Simulation summary

We ran revPBE on the La2Al2I(11-20) surface (P6_3/mmc, no. 194) (thickness t = 8.7 Å) (remark: doubtful: it includes the strain energy of another functional's geometry) and found that its specific surface energy is 0.82 J/m2. When the RuCuAl4(100) surface (I422, no. 97) (thickness t = 9.0 Å) is calculated with LDA, the specific surface energy is 2.03 J/m2. When the Al3N2As(100) surface (Imm2, no. 44) (thickness t = 9.9 Å) is calculated with PBEsol (remark: doubtful: it includes the strain energy of another functional's geometry), the specific surface energy is 1.04 J/m2. We ran r2SCAN on the HfSiO4(010) surface (Cmmm, no. 65) (thickness t = 9.8 Å) and found that its specific surface energy is 1.63 J/m2. When the Au4Ag(10-11) surface (R-3m, no. 166) (thickness t = 7.4 Å) is calculated with EAM (force field), the specific surface energy is 1.09 J/m2. When the (100) surface of CsVAs2Te7 (C2) (10.6 Å film) is calculated with PET-OMat-S (machine-learned potential), the specific surface energy is 0.18 J/m2. We ran PBEsol on the YAlSi(110) surface (Cmcm, no. 63) (thickness t = 3.7 Å) and found that its specific surface energy is 1.56 J/m2. We ran r2SCAN on the (010) surface of HfZrTiN3 (Imm2) (9.0 Å film) (remark: doubtful: it includes the strain energy of another functional's geometry) and found that its specific surface energy is 1.59 J/m2. When the (11-20) surface of wurtzite InSb (P63mc) (11.7 Å film) is calculated with r²SCAN+rVV10 (remark: doubtful: it includes the strain energy of another functional's geometry), the specific surface energy is 0.48 J/m2. We ran PBEsol on the Ni2Si(110) surface (Fm-3m, no. 225) (thickness t = 5.6 Å) (remark: doubtful: it includes the strain energy of another functional's geometry) and found that its specific surface energy is 1.78 J/m2. When the BiSb3Se2Te4(010) surface (Cm, no. 8) (thickness t = 6.3 Å) is calculated with PBE, the specific surface energy is 0.27 J/m2. When the γ-TiCu(101) surface (P4/nmm, no. 129) (thickness t = 13.8 Å) is calculated with r2SCAN, the specific surface energy is 2.39 J/m2. We ran LDA on the RbSbF6(11-20) surface (R-3, no. 148) (thickness t = 3.9 Å) (remark: doubtful: it includes the strain energy of another functional's geometry) and found that its specific surface energy is 0.18 J/m2. When the Sc2CuGeN4(11-20) surface (P-6m2, no. 187) (thickness t = 6.8 Å) is calculated with vdW-DF (remark: doubtful: it includes the strain energy of another functional's geometry), the specific surface energy is 0.58 J/m2. When the LaNiGa2(100) surface (Cmmm, no. 65) (thickness t = 4.3 Å) is calculated with PET-OMat-S (machine-learned potential), the specific surface energy is 1.02 J/m2. We ran PBE on the B1 HfN(001) surface (thickness t = 9.0 Å) (remark: doubtful: it includes the strain energy of another functional's geometry) and found that its specific surface energy is 1.56 J/m2. We ran SevenNet-l3i5+D3(BJ) (machine-learned potential) on the Hf2N2O(101) surface (I4/mmm, no. 139) (thickness t = 3.7 Å) and found that its specific surface energy is 0.99 J/m2. We ran PET-OMAD-S+D3(BJ) (machine-learned potential) on the ordered CdSe0.4Te0.6(010) surface (Cm, no. 8) (thickness t = 9.1 Å) and found that its specific surface energy is 0.49 J/m2. We ran PBE on the ordered In0.5Ga0.5As0.5Sb0.5(11-20) surface (R3m, no. 160) (thickness t = 6.6 Å) and found that its specific surface energy is 0.46 J/m2. When the MgCuSn(110) surface (F-43m, no. 216) (thickness t = 10.9 Å) is calculated with PET-OMAD-S (machine-learned potential), the specific surface energy is 0.95 J/m2. We ran MACE-MPA-0 (machine-learned potential) on the Co2FeSi(110) surface (Fm-3m, no. 225) (thickness t = 7.9 Å) and found that its specific surface energy is 2.06 J/m2. We ran LDA on the ordered Mg0.75Zn0.25S(110) surface (P4/mmm, no. 123) (thickness t = 5.1 Å) and found that its specific surface energy is 0.48 J/m2. When the (11-20) surface of MgCdZn3S5 (R3m) (3.8 Å film) is calculated with WC (remark: doubtful: it includes the strain energy of another functional's geometry), the specific surface energy is 0.46 J/m2. We ran PBE on the ordered Hf0.5Zr0.5N(110) surface (P4/mmm, no. 123) (thickness t = 6.8 Å) and found that its specific surface energy is 1.40 J/m2.